Formula	Case	Functional	Remark	Result
elementary step CH3CH2CHC* + * → CH3CHCHC* + H* on Al3Ti(110) with Al termination	-	harmonic transition-state theory on RPBE//rev-vdW-DF2	-	log10 of the forward rate constant in s⁻¹ (200 °C) 2.3; log10 of the forward rate constant in s⁻¹ (300 °C) 4.3; log10 of the forward rate constant in s⁻¹ (400 °C) 5.7; log10 of the backward rate constant in s⁻¹ (300 °C, per site at unit coverages) 7.7
beta-Si3N4	complex formed by substitutional C on the Si site and the Si vacancy (CSi–VSi), charge 0, spin 1, about C1 symmetry, nucleus: N with 1 N at 1.37 Å and 2 Si at 1.84 to 1.85 Å, 3.71 Å from the atom with the most spin	r2SCAN on HSE06 geometries	the ground state is unsure	quadrupole coupling eQVzz/h of ¹⁴N 3.94 MHz; net spin on the atom (in its Voronoi cell) 0.401 electrons